Computed values

The reaction O-[C3H9Si]* + InMe3 → O-InMe2* + [C3H9Si]Me (InMe3 = trimethylindium) at a full inhibitor layer of (dimethylamino)trimethylsilane (bound by SiMe3(NMe2) + H* → SiC3H9* + C2H7N; 2.5 per nm²) on a-HfO2 (6.7 OH/nm²) (1.19 nm² periodic slab model) was studied in HSE06-D3(BJ)//r2SCAN+rVV10 (remark: not checked against measurements; one patch of a glass that a learned potential made), where its reaction energy to the adsorbed products, relative to the separated reactants equals -1.04 eV and its ΔE_rxn (separated reactants → separated products) equals -0.38 eV.